- BiMg₂CaAs (P3m1, #156), at 300 K: r2SCAN+rVV10 κL along a 3.7 W/(m K), b-direction phonon thermal conductivity kph 3.7 W/(m K), c-axis lattice thermal conductivity 3.3 W/(m K)
- V₂Ba₂O₇ (P1̄, #2), at 600 K: DFT-r2SCAN κ_lat 0.78 W/(m K), lattice thermal conductivity κl in the absence of isotopic disorder 0.78 W/(m K), κL at 100 nm grain size 0.75 W/(m K), thermal diffusivity of the lattice 0.34 mm²/s, isochoric heat capacity Cv 2.31 MJ/(m³ K), heat-capacity-weighted mean anharmonic linewidth relative to frequency (%) 7.6
- MoVO₅ (P4/n, #85), at 600 K: r2SCAN+U+rVV10 κL along a 3.7 W/(m K), b-direction phonon thermal conductivity kph 3.7 W/(m K), c-axis lattice thermal conductivity 1.8 W/(m K)
- LaYO2Te (I4mm), at 600 K: DFT-r2SCAN κ_lat 2.6 W/(m K), lattice thermal conductivity κl in the absence of isotopic disorder 2.6 W/(m K), κL at 100 nm grain size 2.2 W/(m K), thermal diffusivity of the lattice 1.3 mm²/s, isochoric heat capacity Cv 1.92 MJ/(m³ K), heat-capacity-weighted mean anharmonic linewidth relative to frequency (%) 4.4